DFT results

transition-state theory on r²SCAN+rVV10 gives tetrakis(tert-butoxo)hafnium adsorbed on a full inhibitor layer of (dimethylamino)trimethylsilane (bound by SiMe3(NMe2) + H* → SiC3H9* + C2H7N; 2.8 per nm²) on amorphous SiO2 with 4.1×10¹⁴ OH/cm² (A = 1.45 nm² per cell) (remark: not checked against measurements; one patch of a glass that a learned potential made; the slab has a lower form; with estimated vibrations) a log10[k_des,mol (s⁻¹)] at 150 °C of 12.4.